{"formula": "Li2MnCl4", "sg": "Imma, No. 74", "xc": "r2SCAN meta-GGA", "net magnetization [μB/atom]": 0.00}
{"formula": "BiTeBr (bismuth telluride bromide)", "sg": "P3m1, No. 156", "xc": "optB86b-vdW", "net magnetization [μB/atom]": 0.00}
{"formula": "Ba2AlSbO6", "sg": "P-3m1, No. 164", "xc": "r2SCANh", "net magnetization [μB/atom]": 0.00}
{"formula": "ordered Ba0.5Ca0.5CO3", "sg": "R-3, No. 148", "xc": "r2SCAN meta-GGA", "net magnetization [μB/atom]": 0.00}
{"formula": "HoMgIn", "sg": "P-62m, No. 189", "xc": "r2SCAN meta-GGA", "remark": "4f moments left out", "net magnetization [μB/atom]": 0.00}
{"formula": "RbLu2ScO5", "sg": "P-6m2, No. 187", "xc": "r2SCAN+rVV10", "net magnetization [μB/atom]": 0.00}
{"formula": "NaLuAu2Cl6", "sg": "P-1, No. 2", "xc": "r2SCAN meta-GGA", "net magnetization [μB/atom]": 0.00}
{"formula": "α-lead(II) fluoride", "xc": "PBE0", "net magnetization [μB/atom]": 0.00}